Calculated properties

reaction RuCl4* + H* → RuCl3* + HCl* on Ru(0001) precovered with 11.8 H per nm², 1.02 nm² cell by harmonic transition-state theory on r2SCAN+rVV10//rev-vdW-DF2 (remark: the same calculation in rev-vdW-DF2 missed its lab check on clean surfaces' barriers; the barrier may be too high, as the path starts above the reactants' lowest state; the barrier may be too low, as DFT didn't follow the whole path; DFT didn't follow the whole path; may be too fast, as any rise to the separated fragments isn't counted) → log10 of the forward rate constant in s⁻¹ (200 °C, per site at unit coverages) -12.1, log10 of the forward rate constant in s⁻¹ (300 °C, per site at unit coverages) -7.4, log10 of the forward rate constant in s⁻¹ (400 °C, per site at unit coverages) -4.2